monoclinic WMo3S3Te5 in Pm, at 2 GPa by rev-vdW-DF2 → lattice constant a 5.786 Å, lattice constant b 3.366 Å, lattice constant c 13.53 Å, density 7.603 g/cm³, mean distance to the nearest neighbour 2.535 Å, shortest distance from Te to its first shell of neighbours 2.706 Å